Simulation summary

At the PET-OMat corrected by r2SCAN level, MnHfF6 (Fm-3m) shows a CTE anisotropy Δα (max − min over a, b and c) between 300 K and 800 K, from MD using a DFT-corrected force field of 0.0 ×10⁻⁶ K⁻¹.
At the PET-OMat corrected by r2SCAN level, ErFeF6 (Fm-3m) shows a CTE anisotropy Δα (max − min over a, b and c) between 300 K and 800 K, from MD using a DFT-corrected force field of 0.0 ×10⁻⁶ K⁻¹.
At the PET-MAD corrected by r2SCAN level, cubic calcium hexafluorozirconate (Fm-3m) shows a CTE anisotropy Δα (max − min over a, b and c) between 300 K and 800 K, from MD using a DFT-corrected force field of 0.0 ×10⁻⁶ K⁻¹.